When Sc3MgRu2 (P4/mmm) is calculated with r²SCAN, the atomic volume is 19 Å³/atom.
We ran r2SCAN+rVV10 on CaCd7Te8 (F-43m) and found that its atomic volume is 36 Å³/atom.